DFT results

r2SCAN+rVV10 predicts that monoclinic H2F4O (Cm, No. 8) has a calculated density of 1.82 g/cm^3, a signed distance to the hull of all other phases (positive above) of 59 meV/atom and an E_coh of 2.53 eV/atom.

G0W0@r2SCAN gives triclinic NiY6I10 (P-1, No. 2) (start: r²SCAN) a lowest direct r2SCAN+G0W0 bandgap of 1.34 eV and a G₀W₀/r²SCAN gap difference Eg(direct) − Eg(fundamental) of 0.14 eV.

r2SCAN predicts that alpha-AlBaF5 has a static dielectric constant ε0 of 8.3.

r2SCAN, from the Fermi surface predicts that Cs3Rh6Bi2As4 (I4mm) has a ⟨ωp⟩ of 3.03 eV.